DFT results

HSE06 gives LiHg₂BSe₄ (I-4) (biaxial ε∥ = -3%, (001) plane) a calculated band gap of 1.75 eV.
PBEsol predicts that CuAl2-type In₂Cu (+1.5% [001]/[100] shear strain) has a calculated band gap of 0.00 eV.
HSE06 predicts that ordered ZnS₀.₂Te₀.₈ (Imm2) has a calculated band gap of 1.93 eV.
HSE06 gives In₃Ga₄P₆As (R3m) a calculated band gap of 1.52 eV.
PBEsol gives Rb₂LiAlF₆ (P-3m1) (biaxial ε∥ = -1%, (11-20) plane) a calculated band gap of 7.12 eV.
DD-r²SCANH predicts that CsCdAs (P4/nmm) has a calculated band gap of 1.02 eV.
vdW-DF3-opt2 gives SrSnBr₄ (P2/m) a calculated band gap of 2.47 eV.
HSE06+D3(BJ) gives ordered InSe₂.₅S₀.₅ (P1) (-1% uniaxial strain parallel to [001]) a calculated band gap of 1.40 eV.
SCAN predicts that Sc2InYN4 (P2/m) has a calculated band gap of 1.22 eV.
r²SCAN gives calcium hafnate (CaHfO₃) (R3c) a calculated band gap of 5.33 eV.
HSE06 gives PtAl₄Si (R-3m) a calculated band gap of 0.00 eV.
PBE0 gives BiTlF₆ (R-3) (biaxial ε∥ = +1.2%, (10-10) plane) a calculated band gap of 4.31 eV.